Computed values

Task: estimate the rVV10 result for the (112̄0) face of TaSnSe₂ (space group P6̄m2) (10.2 Å film) (remark: doubtful: it includes the strain energy of another functional's geometry).
Answer: γ_surf 0.94 J m⁻²

Q: What does DFT-PBEsol give for a neutral Hf-on-Nb antisite (site 2 of 5) in HfNb11 (space group C2/m) (36-atom cell, Nb-rich)?
A: The E_form is -0.02 eV.

Q: What does SevenNet-0 (machine-learned potential) give for Ti4Mn3Ir (space group Pmmm)?
A: The Voigt–Reuss–Hill shear modulus is 74.88 GPa, the E_VRH is 201.5 GPa, the highest Γ-point phonon frequency of the simulation cell is 335.7 cm-1, the Poisson's ratio (Voigt–Reuss–Hill average) is 0.346, the polycrystalline P-wave velocity is 6.178 km s⁻¹ and the aggregate shear-wave velocity V_S is 3.000 km s⁻¹.

Task: estimate the DFT-PBEsol result for a neutral Sr vacancy in SrMg4Ga2 (space group Cmmm) (42-atom cell).
Answer: average DOS within approximately ±0.4 eV of the Fermi level 0.458 states/eV per atom

Task: estimate the DFT-PBEsol result for the (010) face of Ba₃Mg₂As₄ (space group C2/m) (4.5 Å film).
Answer: γ_surf 0.71 J m⁻²

Task: estimate the rev-vdW-DF2 result for titanium(II) chloride (space group Cm) (remark: doubtful: it relaxed to a cell whose proportions differ from the given one's by over 8%).
Answer: calculated E_gap 0.78 eV

Q: What does hybrid DFT (HSE06) give for Sr2In2O5 (space group C2/m)?
A: The a is 11.64 Å, the cell parameter along the b axis is 4.100 Å, the lattice parameter c is 6.703 Å, the crystal density is 6.072 g cm⁻³, the mean nearest-neighbour distance is 2.218 Å and the conventional unit-cell parameter β is 124.0 deg.

Q: What does SCAN+rVV10 give for the (101̄0) face of magnesium carbodiimide (space group R3̄m) (7.5 Å film)?
A: The ionisation energy is 3.86 eV.